Simulation summary

We ran optB86b-vdW on a (110) slab of WFe2Al intermetallic (P4/mmm, No. 123) (12.1 Å thick) and found that its DOS near EF (about ±0.2 eV) is 1.018 states/eV per atom.